Calculated properties

We ran r2SCAN+rVV10 on Pd/h-BN free-standing monolayer with a pentagon-heptagon grain boundary, tilt angle 21.8°, homoelemental B-B bonds (one Pd atom) (at the energy maximum along the penetration reaction coordinate) and found that its signed height from the midplane of the layer, positive above is -0.20 angstrom, its Bader partial charge of palladium is -0.26 e, its Hirshfeld moment on Pd is 0.00 μ_B, its net magnetic moment (spin) is 0 μ_B, its shortest Pd-N distance is 1.95 angstrom and its shortest Pd-B distance is 1.96 angstrom. When one Mn atom on free-standing monolayer h-BN with a 21.8° tilt boundary of pentagons and heptagons, with B-B bonds (at the transition state for passing through) is calculated with r2SCAN+rVV10, the signed height from the midplane of the layer, positive above is -0.01 angstrom, the Bader partial charge of manganese is 0.85 e, the Hirshfeld moment on Mn is 2.96 μ_B, the net magnetic moment (spin) is 3 μ_B, the shortest Mn-N distance is 1.81 angstrom and the shortest Mn-B distance is 1.84 angstrom. We ran r2SCAN+rVV10 on Ir/1T-TiS2 monolayer with one upper-face S monovacancy (one Ir atom, no substrate) (at the energy maximum along the penetration reaction coordinate) and found that its signed height from the midplane of the layer, positive above is 0.71 angstrom, its Bader partial charge of iridium is -0.09 e, its Hirshfeld moment on Ir is 0.09 μ_B, its net magnetic moment (spin) is 2.99 μ_B, its shortest Ir-S distance is 2.29 angstrom and its shortest Ir-Ti distance is 2.44 angstrom. When lone zinc atom on a free-standing one-layer 1H-MoS2 membrane with a top-side S vacancy dimer (adsorption minimum, atom coming from beneath the sheet) is calculated with r2SCAN+rVV10 (remark: this method missed its lab check), the signed height from the midplane of the layer, positive above is -4.11 angstrom. We ran r2SCAN+rVV10 on Mg adatom on a free-standing 1H-WSe2 monolayer containing a single top-layer Se vacancy (at the energy maximum along the penetration reaction coordinate) (remark: the top is a crossing of two electronic states) and found that its signed height from the midplane of the layer, positive above is -0.63 angstrom, its Bader partial charge of magnesium is 1.60 e, its Hirshfeld moment on Mg is 0.10 μ_B, its net magnetic moment (spin) is 2 μ_B, its shortest Mg-Se distance is 2.31 angstrom and its shortest Mg-W distance is 2.53 angstrom. We ran r2SCAN+rVV10 on lone gold adatom on suspended monolayer 1H-WSe2 with one oxygen dopant replacing an Se atom of the upper face (at the energy maximum along the penetration reaction coordinate) and found that its signed height from the midplane of the layer, positive above is -0.71 angstrom, its Bader partial charge of gold is -0.30 e, its Hirshfeld moment on Au is 0.04 μ_B, its net magnetic moment (spin) is 1 μ_B, its shortest Au-Se distance is 2.38 angstrom and its shortest Au-W distance is 2.50 angstrom. We ran rev-vdW-DF2 on Pb adatom on a free-standing 1H-TaS2 monolayer containing a single top-layer S vacancy (adsorption minimum, atom coming from beneath the sheet) (remark: the same calculation in r2SCAN+rVV10 missed its lab check) and found that its signed height from the midplane of the layer, positive above is -3.32 angstrom. We ran r2SCAN+rVV10 on one Ru atom on free-standing monolayer 1H-WSe2 with two neighbouring Se vacancies in the upper face (at the transition state for passing through) and found that its signed height from the midplane of the layer, positive above is -3.56 angstrom, its Bader partial charge of ruthenium is 0.33 e, its Hirshfeld moment on Ru is 2.26 μ_B, its net magnetic moment (spin) is 2 μ_B, its shortest Ru-Se distance is 2.45 angstrom and its energy required to deform the sheet is 0.07 eV. We ran r2SCAN+rVV10 on one Zn atom on free-standing monolayer 1T-PtSe2 with one Se vacancy in the upper face (at the transition state for passing through) and found that its signed height from the midplane of the layer, positive above is -0.63 angstrom, its Bader partial charge of zinc is 0.76 e, its Hirshfeld moment on Zn is 0.01 μ_B, its net magnetic moment (spin) is 0 μ_B, its shortest Zn-Se distance is 2.41 angstrom and its shortest Zn-Pt distance is 2.44 angstrom. When one Li atom on free-standing monolayer 1H-MoS2 with one S vacancy in the upper face, at 4% biaxial tension (where it lands from below) is calculated with r2SCAN+rVV10 (remark: this method missed its lab check), the signed height from the midplane of the layer, positive above is -2.95 angstrom. When lone antimony adatom on suspended monolayer 1H-WS2 with one oxygen dopant replacing an S atom of the upper face (adsorption minimum, atom coming from beneath the sheet) is calculated with r2SCAN+rVV10 (remark: this method missed its lab check), the signed height from the midplane of the layer, positive above is -4.74 angstrom. When one Pt atom on free-standing monolayer 1H-MoTe2 with O in place of one Te of the upper face (where it lands from above) is calculated with r2SCAN+rVV10 (remark: this method missed its lab check), the signed height from the midplane of the layer, positive above is 1.62 angstrom. When Ir adatom on free-standing 1L 1H-MoSe2 with a V_Mo + 3V_Se defect complex of adjacent sites, cut from the upper face (adsorption minimum, atom coming from beneath the sheet) is calculated with r2SCAN+rVV10 (remark: this method missed its lab check), the signed height from the midplane of the layer, positive above is -0.43 angstrom. We ran r2SCAN+rVV10 on Ga adatom on a free-standing 1H-WSe2 monolayer containing a single top-layer Se vacancy (adsorption minimum, atom coming from beneath the sheet) (remark: this method missed its lab check) and found that its signed height from the midplane of the layer, positive above is -3.58 angstrom. We ran r2SCAN+rVV10 on V/1T-PtSe2 monolayer with one upper-face Se monovacancy (one V atom, no substrate) (binding site reached from above the sheet) (remark: this method missed its lab check) and found that its signed height from the midplane of the layer, positive above is 1.03 angstrom. When single Zn atom on freestanding GaS monolayer with one S vacancy in the top S layer (binding site reached from above the sheet) is calculated with r2SCAN+rVV10 (remark: this method missed its lab check), the signed height from the midplane of the layer, positive above is 4.56 angstrom. When one Nb atom on free-standing monolayer 1H-WSe2 with one Se vacancy in the upper face (where it lands from below) is calculated with r2SCAN+rVV10 (remark: this method missed its lab check), the signed height from the midplane of the layer, positive above is -1.60 angstrom. When one Al atom on free-standing monolayer 1H-NbS2 with one S vacancy in the upper face (at the transition state for passing through) is calculated with rev-vdW-DF2, the signed height from the midplane of the layer, positive above is -1.07 angstrom, the Bader partial charge of aluminum is 2.22 e, the Hirshfeld moment on Al is 0.00 μ_B, the net magnetic moment (spin) is 0 μ_B, the shortest Al-S distance is 2.18 angstrom and the shortest Al-Nb distance is 2.80 angstrom. When one Sb atom on free-standing monolayer 1H-MoSe2 with one Se vacancy in the upper face (at the transition state for passing through) is calculated with r2SCAN+rVV10, the signed height from the midplane of the layer, positive above is -1.66 angstrom, the Bader partial charge of antimony is 0.35 e, the Hirshfeld moment on Sb is 0.06 μ_B, the net magnetic moment (spin) is 1 μ_B, the shortest Sb-Se distance is 2.48 angstrom and the shortest Sb-Mo distance is 2.66 angstrom. We ran r2SCAN+rVV10 on one Ga atom on free-standing monolayer h-BN with a single N vacancy (at the transition state for passing through) and found that its signed height from the midplane of the layer, positive above is 0.26 angstrom, its Bader partial charge of gallium is 0.83 e, its Hirshfeld moment on Ga is 0.07 μ_B, its net magnetic moment (spin) is 0 μ_B, its shortest Ga-B distance is 1.93 angstrom and its shortest Ga-N distance is 1.93 angstrom. When Fe adatom on a free-standing 1H-NbS2 monolayer containing a single top-layer S vacancy (at the energy maximum along the penetration reaction coordinate) is calculated with rev-vdW-DF2, the signed height from the midplane of the layer, positive above is 0.15 angstrom, the Bader partial charge of iron is 0.29 e, the Hirshfeld moment on Fe is 0.00 μ_B, the net magnetic moment (spin) is 0 μ_B, the shortest Fe-S distance is 2.20 angstrom and the shortest Fe-Nb distance is 2.30 angstrom. We ran r2SCAN+rVV10 on one Ir atom on free-standing monolayer 1H-MoS2 with one S vacancy in the upper face, at 6% biaxial tension (where it lands from above) (remark: this method missed its lab check) and found that its signed height from the midplane of the layer, positive above is 1.55 angstrom. We ran r2SCAN+rVV10 on lone chromium atom on a free-standing one-layer 1H-WSe2 membrane with a top-side Se vacancy dimer (at the energy maximum along the penetration reaction coordinate) and found that its signed height from the midplane of the layer, positive above is -1.95 angstrom, its Bader partial charge of chromium is 0.88 e, its Hirshfeld moment on Cr is 2.62 μ_B, its net magnetic moment (spin) is 2 μ_B, its shortest Cr-Se distance is 2.25 angstrom and its shortest Cr-W distance is 2.32 angstrom. We ran r2SCAN+rVV10 on Ru adatom on a free-standing 1H-MoSe2 monolayer containing a single top-layer Se vacancy (at the energy maximum along the penetration reaction coordinate) and found that its signed height from the midplane of the layer, positive above is -0.93 angstrom, its Bader partial charge of ruthenium is -0.03 e, its Hirshfeld moment on Ru is 0.37 μ_B, its net magnetic moment (spin) is 0 μ_B, its shortest Ru-Mo distance is 2.15 angstrom and its shortest Ru-Se distance is 2.36 angstrom. We ran r2SCAN+rVV10 on one Fe atom on free-standing monolayer 1H-WSe2 with one W vacancy (where it lands from below) (remark: this method missed its lab check) and found that its signed height from the midplane of the layer, positive above is 0.00 angstrom. We ran r2SCAN+rVV10 on lone cobalt atom on a free-standing one-layer 1H-WS2 membrane with a top-side S vacancy dimer (binding site reached from above the sheet) (remark: this method missed its lab check) and found that its signed height from the midplane of the layer, positive above is 1.73 angstrom. We ran r2SCAN+rVV10 on one Cr atom on free-standing monolayer 1H-MoSe2 with O in place of one Se of the upper face (at the transition state for passing through) and found that its signed height from the midplane of the layer, positive above is -0.20 angstrom, its Bader partial charge of chromium is 0.92 e, its Hirshfeld moment on Cr is 2.00 μ_B, its net magnetic moment (spin) is 2 μ_B, its shortest Cr-O distance is 2.15 angstrom and its shortest Cr-Se distance is 2.39 angstrom. We ran r2SCAN+rVV10 on isolated Na atom on free-standing monolayer h-BN with a 55-77 Stone-Wales defect (at the energy maximum along the penetration reaction coordinate) (remark: the atom heals the defect) and found that its signed height from the midplane of the layer, positive above is -0.02 angstrom, its Bader partial charge of sodium is 0.83 e, its Hirshfeld moment on Na is 0.04 μ_B, its net magnetic moment (spin) is 1 μ_B, its shortest Na-N distance is 1.95 angstrom and its shortest Na-B distance is 2.05 angstrom. When one Bi atom on free-standing monolayer 1H-WS2 with two neighbouring S vacancies in the upper face (where it lands from above) is calculated with r2SCAN+rVV10 (remark: this method missed its lab check), the signed height from the midplane of the layer, positive above is 2.20 angstrom. We ran r2SCAN+rVV10 on single Cs atom on freestanding monolayer h-BN with one N vacancy (adsorption minimum, atom coming from beneath the sheet) (remark: this method missed its lab check) and found that its signed height from the midplane of the layer, positive above is -2.89 angstrom. When Re/1T-PtSe2 monolayer with one upper-face Se monovacancy (one Re atom, no substrate) (adsorption minimum, atom coming from beneath the sheet) is calculated with r2SCAN+rVV10 (remark: this method missed its lab check), the signed height from the midplane of the layer, positive above is 0.07 angstrom. When Sn adatom on a free-standing 1H-TaS2 monolayer containing a single top-layer S vacancy (adsorption minimum, atom coming from beneath the sheet) is calculated with rev-vdW-DF2 (remark: the same calculation in r2SCAN+rVV10 missed its lab check), the signed height from the midplane of the layer, positive above is -3.21 angstrom.